Computed values

[DFT-r2SCAN] CsNiV₃O₉ (P6̄c2, no. 188) (remark: the magnetic order is undecided): maximum magnetic moment on an individual atom = 1.62 μ_B, Js = 0.10 T, lowest energy among non-FM spin configurations, referenced to FM = 0.0 meV per magnetic atom
[r2SCAN+rVV10] Ca3Mg2As3 (P63/mcm) (remark: the magnetic order is undecided): maximum magnetic moment on an individual atom = 0.06 μ_B, Js = 0.05 T, absolute value of the spin polarization at EF = 58 %
[DFT-HSE06] Nb₇V₈AsO₃₂ (P1, no. 1) (remark: the magnetic order is undecided): maximum magnetic moment on an individual atom = 1.49 μ_B, Js = 0.18 T, lowest energy among non-FM spin configurations, referenced to FM = -16 meV per magnetic atom
[DFT-r2SCAN] VWNiPt₃ (Pmm2, no. 25): maximum magnetic moment on an individual atom = 1.11 μ_B, Js = 0.00 T, absolute value of the spin polarization at EF = 0.00 %, lowest energy among non-FM spin configurations, referenced to FM = -54 meV per magnetic atom
[DFT-r2SCAN] Ni₂IrPd₇ (P4/mmm, no. 123): maximum magnetic moment on an individual atom = 0.84 μ_B, Js = 0.13 T, absolute value of the spin polarization at EF = 30 %, lowest energy among non-FM spin configurations, referenced to FM = -18 meV per magnetic atom
[r2SCAN+rVV10] Ag₆Be₃Sn₂MoTe₁₁Br (Cm, no. 8) (remark: the magnetic order is undecided): maximum magnetic moment on an individual atom = 2.15 μ_B, Js = 0.05 T, lowest energy among non-FM spin configurations, referenced to FM = -2 meV per magnetic atom
[r2SCANh] KBa₁₁Mn₂₃BP₂₄ (Cm, no. 8) (remark: the magnetic order is undecided): maximum magnetic moment on an individual atom = 4.01 μ_B, Js = 0.04 T
[r2SCAN+U] BaW₂O₆ (C2/m, no. 12) (remark: the magnetic order is undecided): maximum magnetic moment on an individual atom = 0.45 μ_B, Js = 0.17 T, lowest energy among non-FM spin configurations, referenced to FM = 0.0 meV per magnetic atom
[DFT-r2SCAN] Sr7Ag24AuF48 (Cmm2) (remark: the magnetic order is undecided): maximum magnetic moment on an individual atom = 0.46 μ_B, Js = 0.06 T
[DFT-r2SCAN] La2Ru5Ga2 (R-3m) (remark: the magnetic order is undecided): maximum magnetic moment on an individual atom = 0.84 μ_B, Js = 0.00 T, absolute value of the spin polarization at EF = 0.00 %, lowest energy among non-FM spin configurations, referenced to FM = -3 meV per magnetic atom
[DFT-r2SCAN] Co₃Pt₄Si (Cmmm, no. 65) (remark: the magnetic order is undecided): maximum magnetic moment on an individual atom = 2.10 μ_B, Js = 0.66 T, absolute value of the spin polarization at EF = 45 %, lowest energy among non-FM spin configurations, referenced to FM = 3 meV per magnetic atom
[r2SCAN+rVV10] AgCuReCl6 (P21): maximum magnetic moment on an individual atom = 1.69 μ_B, Js = 0.00 T, lowest energy among non-FM spin configurations, referenced to FM = -21 meV per magnetic atom
[r2SCAN+rVV10] Sn₈Ge₂₃TcTe₃₂ (Cm, no. 8): maximum magnetic moment on an individual atom = 3.42 μ_B, Js = 0.00 T, lowest energy among non-FM spin configurations, referenced to FM = -62 meV per magnetic atom
[DFT-r2SCAN] Ca₃GaO (Pm3̄m, no. 221): maximum magnetic moment on an individual atom = 0.22 μ_B, Js = 0.00 T, absolute value of the spin polarization at EF = 0.00 %, lowest energy among non-FM spin configurations, referenced to FM = -12 meV per magnetic atom
[DFT-r2SCAN] FeNiGa (P3̄m1, no. 164): maximum magnetic moment on an individual atom = 3.00 μ_B, Js = 0.95 T, absolute value of the spin polarization at EF = 1 %, lowest energy among non-FM spin configurations, referenced to FM = 28 meV per magnetic atom
[DFT-r2SCAN] ScFeSi₂ (Pbam, no. 55): maximum magnetic moment on an individual atom = 1.88 μ_B, Js = 0.00 T, absolute value of the spin polarization at EF = 0.00 %, lowest energy among non-FM spin configurations, referenced to FM = -15 meV per magnetic atom